{"compound": "Br2Cl2Hf", "space_group": "P2/c", "system": "vanadium replacing Hf, 1 of 6 replaced", "method": "DSH", "calculated electronic gap between occupied and empty levels [eV]": 3.602, "total spin moment per cell [μ_B]": 1, "largest local spin magnetic moment μ_spin [μ_B]": 1.132}